formula  space group  case  functional  result  experiment
ferroelectric orthorhombic hafnium oxide  -  -0.75% strain applied along the [001] axis  B1WC  calculated smallest direct gap 6.078 eV  unstrained HfO2 (phase not stated): smallest direct gap 5.9 eV
NaBeBi  P4/nmm, No. 129  -  r2SCAN  calculated smallest direct gap 0.563 eV  -
Na2Al2As3  P2_1/c, No. 14  ε_biax = +2.4% in the (010) plane, all other strains zero  HISS  calculated smallest direct gap 2.178 eV  -
Co4P4Se3S  R3  +3% biaxial strain in the (11-20) plane  HSE06  calculated smallest direct gap 1.909 eV; elastic strain energy 25.85 meV per atom; mean in-plane stress σ∥ (positive = tensile) 9.146 GPa  -